DFT results

r2SCAN+rVV10 on rev-vdW-DF2 geometries gives an ordered monolayer of the thiol C12H26S (R-SH → RS* + H*, R = dodecyl, H* on a surface anion) on bare Cu2O(111) (4.84 molecules per nm², 3 per cell) (remark: this kind of calculation missed its lab check; such changes were mostly too negative; a non-stoichiometric surface may be more stable; the molecules pull a cation off the surface, and may etch it) a change in work function on coating (the step in the vacuum level, with no band bending) of -1.47 eV.
DFT-LDA gives polar orthorhombic (Pca21) HfO2 with Ce on 6.25% of the cation sites ((111) film at -1% biaxial strain, one quasi-random Hf30Ce2O64 cell, single domain, axis 1 the long one and 3 along the polarization as counted from fluorite) (remark: not checked against measurements) a piezoelectric constant d33,f of a clamped film (along its normal) of -2.23 pm/V.
r2SCAN-D4//ωB97X-D3(BJ) predicts that gaseous RuBr(CO)2⁺ (singlet, cation of: bromodicarbonylruthenium) has an electronic energy of the triplet relative to the singlet of 0.40 eV.
r2SCAN meta-GGA predicts that the asymmetric 40.5° grain boundary (5 -14 3)/(-5 -13 6) (Σ23) in CsCl-type RuAl has an excess volume per area of 0.30 Å, a shortest Al-Al distance of 2.53 Å, a shortest Al-Ru distance of 2.35 Å and a shortest Ru-Ru distance of 2.32 Å.
HSE06 ΔSCF on r2SCAN+rVV10 geometries gives a Si atom (in C4H11NSi; bonded to 2 H and N, and to N of the surface) of the adsorbed product of the step N-SiH2(NEt2)* + H → N-SiH2(NEtCHMe)* + H2 (earlier: SiH2(NEt2)2 binds at N-H and loses NEt2 as HNEt2) on β-Si3N4(0001) (6.0 NH2/nm², 6.0 NH/nm²) (surface coverage 0.67 nm⁻²) (remark: its lab check passed, but had no case like this; the product may have lower forms) a core-level Si 2p3/2 binding energy (from the vacuum level of the adsorbate-free surface, calibrated to one measured line) of 105.18 eV and a core-level Si 2p3/2 binding-energy shift (relative to the substrate's own line) of 0.50 eV.
optB88-vdW//rev-vdW-DF2 predicts that VF3 (R-3c) (remark: not checked against measurements; open d shells are described poorly without a U) has an energy of formation of -3.07 eV per atom. Experimentally, it has a formation enthalpy of -319 kcal/mol (298 K).
RPBE//rev-vdW-DF2 predicts that cyclo[CH2CH2CH2CHCHCH] adsorbed on Al-terminated γ-TiAl(110) (remark: the same calculation in rev-vdW-DF2 missed its lab check) has a formation energy (against CH4(g) and H2(g)) of 6.73 eV.
r2SCAN+rVV10 on rescaled rev-vdW-DF2 geometries predicts that the Mo3Si(110) slab with one Ag atom substituted at the Mo site 2.4 Å below its Si-terminated surface (remark: the same calculation in rev-vdW-DF2 missed its lab check on pure metals) has a substitution energy (Ag taken from solid Ag, Mo returned to solid Mo) of 2.63 eV and a segregation energy (from the like site 4.1 Å deep, negative if this site is favored) of -0.34 eV.